clean ruthenium (0001) surface, reaction HfCp2Me2 → C12H15Hf* + H* (by C-H scission; HfCp2Me2 = bis(cyclopentadienyl)dimethylhafnium) at a full inhibitor layer of 3-hexyne (bound by hexyne → C6H9* + ½ H2; 3.2 per nm²), 1.57 nm² supercell, gas pressure 10 Pa by transition-state theory on optB88-vdW//r2SCAN+rVV10 (remark: not checked against measurements; assumes that the H is carried off; the inhibitors move aside, over an unknown barrier; with estimated vibrations) → log10 of the net turnover frequency in s⁻¹ at 150 °C, neglecting competing reactions -26.1, log10 of the net turnover frequency in s⁻¹ at 250 °C, neglecting competing reactions -21.8, log10 of the net turnover frequency in s⁻¹ at 350 °C, neglecting competing reactions -18.8
amorphous HfO2 surface with an OH density of 6.7 nm⁻², reaction [C6H5FN]* + HfCl4 → Cl* + [C6H5FN]HfCl3 at a full inhibitor layer of FC6H4NH2 (bound by FC6H4NH2 + OH* → C6H5NF* + H2O; 3.3 per nm²), 1.19 nm² supercell, gas pressure 10 Pa by transition-state theory on rev-vdW-DF2//r2SCAN+rVV10 (remark: not checked against measurements; from a constrained structure, not a true saddle; in the adsorbed product the ligand only bridges to the surface; one patch of a glass that a learned potential made; the constraint may raise the top; with estimated vibrations) → log10 of the net turnover frequency in s⁻¹ at 150 °C, neglecting competing reactions -1.9, log10 of the net turnover frequency in s⁻¹ at 250 °C, neglecting competing reactions -1.8, log10 of the net turnover frequency in s⁻¹ at 350 °C, neglecting competing reactions -1.7
AlN(0001) (3 NH2 + 1 NH3 on every four surface Al atoms) with the surface product of N-H* + MoOF4 → N-MoOF3* + HF, reaction MoOF3* + H2 → MoHOF2* + HF, 1.00 nm² surface unit cell by r2SCAN+rVV10 (remark: not checked against measurements; the polar slab has an unscreened field; the precursor's own reaction is doubtful; the reference surface relaxed to a lower form) → activation energy from the adsorbed state 1.38 eV, TS energy relative to separated reactants 1.29 eV, reaction energy with the products still adsorbed, referenced to the separated reactants 1.05 eV, net reaction energy with reactants and products at infinite separation 1.59 eV, energy cost of desorbing the volatile by-product 0.54 eV
clean TiN (100) facet, (ethylcyclopentadienyl)(pyrrolyl)ruthenium adsorbed on a full inhibitor layer of aniline (bound by aniline → C6H6N* + ½ H2; 4.5 per nm²), less one molecule per cell,, 1.78 nm² supercell, gas pressure 10 Pa by transition-state theory on r2SCAN+rVV10 (remark: not checked against measurements; with estimated vibrations) → common logarithm of the fraction of sites occupied by the intact molecule at equilibrium at 250 °C, disregarding reactions -8.9
amorphous MoO3 with 4.1 OH per nm² (a model of molybdenum's native oxide), carrying the product of O-H* + Ru(acac)3 → O-Ru(acac)2* + Hacac, H2 adsorbed, 1.46 nm² surface unit cell by rev-vdW-DF2//r2SCAN+rVV10 (remark: not checked against measurements; one patch of a glass that a learned potential made; the precursor's own reaction is doubtful) → molecular E_ads, negative for exothermic adsorption -0.08 eV
pristine C54-TiSi2(001), bis(ethylbenzene)molybdenum adsorbed, 1.57 nm² surface unit cell by RPBE//r2SCAN+rVV10 (remark: not checked against measurements; a structure isn't fully relaxed; the adsorbed molecule has a nearly broken bond; the slab has a lower form) → molecular E_ads, negative for exothermic adsorption 0.08 eV
(110)-oriented Mo with a (2×1) superstructure of O in threefold hollows (one O per two surface Mo atoms), reaction MoCl5 → MoCl4* + Cl* at a full inhibitor layer of (dimethylamino)trimethylsilane (bound by SiMe3(NMe2) → SiC3H9* + C2H6N*; 1.1 per nm²), 1.82 nm² surface unit cell by rev-vdW-DF2//r2SCAN+rVV10 (remark: not checked against measurements; other bonds change too; the inhibitors move aside, over an unknown barrier) → reaction energy with the products still adsorbed, referenced to the separated reactants -2.99 eV
clean platinum (111) surface, reaction [C4H9O3P]H* + MoCl5 → [C4H9O3P]MoCl4* + HCl at a full inhibitor layer of butylphosphonic acid (bound by BuPO3H2 → PC4H10O3* + ½ H2; 4.8 per nm²), 1.67 nm² supercell, gas pressure 10 Pa by transition-state theory on r2SCAN+rVV10 (remark: not checked against measurements; a chelated product may be lower; from a constrained structure, not a true saddle; the products lie above the transition state; with estimated vibrations) → log10 of the net turnover frequency in s⁻¹ at 250 °C, neglecting competing reactions -2.4, log10 of the net turnover frequency in s⁻¹ at 400 °C, neglecting competing reactions -1.6, log10 of the net turnover frequency in s⁻¹ at 550 °C, neglecting competing reactions -1.1